Computed values

According to PBEsol on HSE06 geometries, Al on Hf's site next to La on Hf's site in HfZrO4 in Pc (polar orthorhombic phase, Hf and Zr in alternate (001) planes, charge -1, spin 1/2, about C1 symmetry, nucleus: Zr with 7 O at 2.06 to 2.29 Å, 3.55 Å from the atom with the most spin) (remark: this charge is never the stable one; the isotropic part is numerically unsure by about 3 MHz; the isotropic part lacks core polarization) has an isotropic hyperfine parameter a for zirconium-91 of 4.03 MHz.

At the r2SCAN on HSE06 geometries level, the complex formed by a Sc-for-Zr substitution and an O vacancy in monoclinic ZrO2 (charge +2, spin 1/2, on the O site with 3 Zr at a mean 2.09 Å, about C1 symmetry, nucleus: Zr with 6 O at 2.03 to 2.26 Å, 3.61 Å from the atom with the most spin) (remark: the isotropic part is numerically unsure by about 3 MHz; the isotropic part lacks core polarization; in a test radical the isotropic part was over 25% off the all-electron value) shows an isotropic hyperfine parameter a for zirconium-91 of 2.44 MHz.

According to r2SCAN on HSE06 geometries, a F-for-O substitution in zircon (ZrSiO4) (charge 0, spin 1/2, about Cs symmetry, nucleus: Zr with 7 O at 2.06 to 2.28 Å and 1 F at 2.28 Å, 3.91 Å from the atom with the most spin) (remark: hardly checked against measurements for such a metal; this charge is never the stable one; much of the isotropic part may be the PAW potential's error; the isotropic part is numerically unsure by about 3 MHz; the orbital term is left out, and may be large; the isotropic part lacks core polarization; in a test radical the isotropic part was over 25% off the all-electron value) has an isotropic hyperfine parameter a for zirconium-91 of 9.66 MHz.

At the DD-PBE0 on HSE06 geometries level, the complex formed by an Y-for-Hf substitution and a Zr-for-Hf substitution in ferroelectric orthorhombic HfO2 (charge 0, spin 1/2, about C1 symmetry, nucleus: Zr with 7 O at 2.04 to 2.25 Å, part of the defect, 4.38 Å from the atom with the most spin) (remark: the isotropic part is numerically unsure by about 3 MHz; the electron may be partly the host's own; the isotropic part lacks core polarization) shows an isotropic hyperfine parameter a for zirconium-91 of -0.20 MHz.

According to PBEsol on HSE06 geometries, the complex formed by a Zr-for-Si substitution and a Cu interstitial defect in α-quartz SiO2 in P3221, no. 154 (charge 0, spin 1/2, about C1 symmetry, nucleus: Zr with 4 O at 1.93 to 2.00 Å and 1 Cu at 2.61 Å, part of the defect, 2.61 Å from the atom with the most spin) (remark: hardly checked against measurements for such a metal; this charge is never the stable one; the isotropic part is numerically unsure by about 3 MHz; the isotropic part lacks core polarization) has an isotropic hyperfine parameter a for zirconium-91 of -145 MHz.